rutile O2Sn (#136), chromium atom occupying a tin lattice site, charge 0, spin 1, about D2h symmetry, nucleus: Sn with 6 O at 2.06 to 2.08 Å, 3.69 Å from the atom with the most spin, mean of 4 alike | PBEsol on HSE06 geometries | net spin on the atom (in its Voronoi cell): 0.002 electrons
wurtzite GaN, interstitial gold atom, charge +2, spin 1/2, about Cs symmetry, nucleus: Ga with 4 N at 1.90 to 2.01 Å and 1 Ga at 2.73 Å, 5.69 Å from the atom with the most spin | HSE06 | net spin on the atom (in its Voronoi cell): 0.000 electrons | net p spin on the atom (in its PAW sphere): -0.001 electrons
diamond cubic Si, substitutional sulfur dopant adjacent to an interstitial fluorine atom, charge 0, spin 1/2, about Cs symmetry, nucleus: F with 1 Si at 1.62 Å, part of the defect, 3.24 Å from the atom with the most spin | DD-PBE0 on HSE06 geometries (remark: probably depends on the cell's size; sensitive to the k-mesh) | net spin on the atom (in its Voronoi cell): 0.017 electrons
HfZrO4 (Pc), Al on Zr's site next to C on O's site, polar orthorhombic phase, Hf and Zr in alternate (001) planes, charge 0, spin 1/2, on the O site with 1 Hf and 2 Zr at a mean 2.11 Å, about C1 symmetry, nucleus: Hf with 7 O at 2.03 to 2.84 Å and 1 C at 2.31 Å, 2.31 Å from the atom with the most spin | r2SCAN on HSE06 geometries | net spin on the atom (in its Voronoi cell): -0.004 electrons
monoclinic O2Zr (#14), aluminum atom occupying a zirconium lattice site adjacent to an interstitial hydrogen atom, charge -1, spin 1/2, about C1 symmetry, nucleus: Zr with 7 O at 2.07 to 2.32 Å, 3.32 Å from the atom with the most spin | r2SCAN on HSE06 geometries (remark: this charge is never the stable one) | net spin on the atom (in its Voronoi cell): 0.076 electrons
4H-CSi (#186), magnesium atom occupying a silicon lattice site adjacent to a titanium atom occupying a silicon lattice site, 4H polytype, charge -1, spin 1/2, on the quasi-cubic site of Si and the quasi-cubic site of Si, about C1 symmetry, nucleus: Ti with 4 C at 1.92 to 2.03 Å, part of the defect, 4.97 Å from the atom with the most spin | PBEsol on HSE06 geometries | net spin on the atom (in its Voronoi cell): 0.043 electrons
β-Ga2O3 (C2/m), Hg on Ga's site, charge 0, spin 1/2, on the Ga site with 6 O at a mean 2.00 Å, about C1 symmetry, nucleus: Hg with 6 O at 2.10 to 2.40 Å, part of the defect and with the most spin | PBEsol on HSE06 geometries | net spin on the atom (in its Voronoi cell): 0.249 electrons
m-HfO2, indium atom occupying a hafnium lattice site adjacent to a zirconium atom occupying a hafnium lattice site, charge 0, spin 1/2, about C1 symmetry, nucleus: Hf with 7 O at 2.05 to 2.24 Å, 2.11 Å from the atom with the most spin | DD-PBE0 on HSE06 geometries | net spin on the atom (in its Voronoi cell): -0.007 electrons
C (#227), substitutional nitrogen dopant adjacent to a substitutional silicon dopant, charge 0, spin 1/2, about Cs symmetry, nucleus: Si with 1 N at 1.65 Å and 3 C at 1.73 to 1.74 Å, part of the defect, 2.7 Å from the atom with the most spin | HSE06 | net spin on the atom (in its Voronoi cell): 0.003 electrons | net p spin on the atom (in its PAW sphere): -0.002 electrons | net d spin on the atom (in its PAW sphere): 0.002 electrons
beta-N4Si3, mercury atom occupying a silicon lattice site, charge -1, spin 1/2, about Cs symmetry, nucleus: Si with 4 N at 1.66 to 1.75 Å, 4.17 Å from the atom with the most spin, mean of 2 alike | DD-PBE0 on HSE06 geometries | net spin on the atom (in its Voronoi cell): 0.003 electrons
C-type O3Y2, calcium atom occupying an yttrium lattice site adjacent to a fluorine atom occupying an oxygen lattice site, charge +1, spin 1/2, on the Y site with 6 O at a mean 2.28 Å, about C1 symmetry, nucleus: F with 3 Y at 2.34 to 2.47 Å and 1 Ca at 2.43 Å, part of the defect, 3.65 Å from the atom with the most spin | r2SCAN on HSE06 geometries | net spin on the atom (in its Voronoi cell): 0.000 electrons
alpha-Al2O3 (#167), sodium atom occupying an aluminum lattice site, charge +1, spin 3/2, about C3 symmetry, nucleus: Al with 6 O at 1.83 to 2.00 Å, 1.86 Å from the atom with the most spin, mean of 3 alike | DD-PBE0 on HSE06 geometries (remark: the ground state is unsure) | net spin on the atom (in its Voronoi cell): -0.004 electrons
cubic GaP, oxygen atom occupying a phosphorus lattice site adjacent to an interstitial hydrogen atom, charge +1, spin 1/2, about Cs symmetry, nucleus: P with 4 Ga at 2.35 to 2.36 Å, 5.82 Å from the atom with the most spin, mean of 2 alike | DD-PBE0 on HSE06 geometries (remark: this charge is never the stable one) | net spin on the atom (in its Voronoi cell): 0.017 electrons
rock-salt MgO, lithium atom occupying a magnesium lattice site adjacent to a nitrogen atom occupying an oxygen lattice site, charge 0, spin 1, about C2v symmetry, nucleus: O with 6 Mg at 2.09 to 2.13 Å, 2.96 Å from the atom with the most spin, mean of 4 alike | r2SCAN on HSE06 geometries | net spin on the atom (in its Voronoi cell): 0.033 electrons
zircon-type HfO4Si, boron atom occupying a silicon lattice site adjacent to a silicon antisite on the hafnium site, charge 0, spin 1/2, about C1 symmetry, nucleus: Si with 4 O at 1.57 to 1.67 Å, 3.25 Å from the atom with the most spin | DD-PBE0 on HSE06 geometries (remark: a lower, rearranged state exists) | net spin on the atom (in its Voronoi cell): 0.000 electrons
alpha-quartz SiO2 (P3221), N on O's site next to interstitial Li, charge -1, spin 1/2, about C1 symmetry, nucleus: Si with 4 O at 1.60 to 1.62 Å, 3.14 Å from the atom with the most spin | HSE06 (remark: this charge is never the stable one) | net spin on the atom (in its Voronoi cell): 0.007 electrons | net s spin on the atom (in its PAW sphere): 0.003 electrons | net p spin on the atom (in its PAW sphere): 0.003 electrons | net d spin on the atom (in its PAW sphere): 0.001 electrons
diamond-cubic Ge (#227), substitutional sulfur dopant adjacent to a germanium vacancy, at the measured lattice, charge +1, spin 1/2, about Cs symmetry, nucleus: Ge with 4 Ge at 2.44 to 2.47 Å, 4.19 Å from the atom with the most spin, mean of 2 alike | PBEsol on HSE06 geometries (remark: probably depends on the cell's size; sensitive to the k-mesh) | net spin on the atom (in its Voronoi cell): 0.031 electrons
hexagonal La2O3 (#164), nitrogen atom occupying an oxygen lattice site adjacent to a silicon atom occupying a lanthanum lattice site, charge +1, spin 1/2, on the O site with 6 La at a mean 2.73 Å, about Cs symmetry, nucleus: La with 6 O at 2.39 to 2.73 Å and 1 N at 2.41 Å, 2.41 Å from the atom with the most spin | HSE06 (remark: this charge is never the stable one) | net spin on the atom (in its Voronoi cell): 0.059 electrons | net s spin on the atom (in its PAW sphere): 0.007 electrons | net p spin on the atom (in its PAW sphere): 0.025 electrons | net d spin on the atom (in its PAW sphere): 0.020 electrons | net f spin on the atom (in its PAW sphere): 0.011 electrons
zinc-blende GeSi, niobium atom occupying a silicon lattice site, an ordered alloy, charge 0, spin 1/2, about D2d symmetry, nucleus: Si with 4 Ge at 2.39 to 2.40 Å, 3.97 Å from the atom with the most spin, mean of 8 alike | HSE06 | net spin on the atom (in its Voronoi cell): 0.009 electrons | net s spin on the atom (in its PAW sphere): 0.003 electrons | net p spin on the atom (in its PAW sphere): 0.003 electrons
zircon (O4SiZr), lanthanum atom occupying a zirconium lattice site adjacent to an oxygen-site vacancy, charge 0, spin 1/2, about Cs symmetry, nucleus: La with 7 O at 2.31 to 2.45 Å, part of the defect, 3.62 Å from the atom with the most spin | DD-PBE0 on HSE06 geometries (remark: this charge is never the stable one) | net spin on the atom (in its Voronoi cell): 0.075 electrons
rutile O2Ti, cobalt atom occupying a titanium lattice site, charge 0, spin 1/2, about C1 symmetry, nucleus: O with 3 Ti at 1.92 to 2.01 Å, 4.05 Å from the atom with the most spin | r2SCAN on HSE06 geometries (remark: a lower, rearranged state exists) | net spin on the atom (in its Voronoi cell): 0.004 electrons